DFT results

1. La2Pt6SiSb in Pmmn: r2SCAN meta-GGA unscreened plasma frequency 3.33 eV, RMS Fermi velocity 4.90 ×10⁵ m/s, electrical resistivity times electron MFP 24.6 ×10⁻¹⁶ Ω m², minimum plasma frequency 2.69 eV, largest intraband plasma frequency 3.92 eV, ρλ product along the best axis 21.3 ×10⁻¹⁶ Ω m²
2. orthorhombic RbKMgH₄ in #63: r2SCAN meta-GGA energy separation between the two highest valence bands 0.00 eV